DFT results

Task: estimate the PBEsol result for Ru8Si (I4/mmm).
Answer: atomic volume 13.3 Å³/atom

Task: estimate the SOGGA result for Cd5ZnS2Te4 (P3m1) (remark: without LO-TO splitting).
Answer: ω_max(Γ) 306 cm^-1